TlRu2O8As (C2)
functional: DFT (r2SCAN)
density: 6.08 g/cm³
energy above competing phases: 78 meV/atom
cohesive energy: 4.44 eV/atom